We ran WC on bromine at the fluorine position (site 1 of 3) in MnSrF₅ (C2/c, monoclinic) (1 in 20) (remark: not the ground state) and found that its total spin moment per cell is 16 μB and its highest spin magnetic moment among all atomic sites is 3.650 μB. We ran PBEsol on the AuNb (1 1 0) surface (P4/mmm, tetragonal) (8.0 Å film) and found that its calculated bandgap is 0.0 eV. We ran r2SCAN+D3(BJ)-ATM on a neutral vacancy on the tantalum sublattice in Ta₂O₅ (Cmcm, orthorhombic) (42-atom cell) and found that its calculated widest band gap in the vicinity of the Fermi level is 1.844 eV and its calculated energy separation between the highest filled and lowest empty states is 0.997 eV. When undoped Ta2O5 (orthorhombic) is measured, the band gap is 4.1 eV. When the InTeS₂ (101̄0) surface (R3̄m, rhombohedral) (4.4 Å film) is calculated with PBEsol, the calculated bandgap is 0.0 eV. We ran HSE06 on a neutral Si interstitial in Sc3Si5 (P31m) (24-atom cell, Sc-rich) (remark: doubtful: it includes the strain energy of another functional's geometry) and found that its defect formation energy is 3.2 eV. We ran HSE06 on the (110) surface of Zr2CoNiSb2 (I-42d) (4.3 Å film) and found that its vacuum work function is 3.8 eV. We ran HSE06 on the CsF₂ (0 0 1) surface (I4/mmm, tetragonal) (14.2 Å film) (remark: doubtful: it includes the strain energy of another functional's geometry) and found that its E_surf is 0.0 J/m2. We ran vdW-DF-C09 on a neutral Rh vacancy in Rh3Cu5 (R-3m) (32-atom cell) and found that its average DOS within approximately ±0.4 eV of the Fermi level is 0.872 states/eV per atom.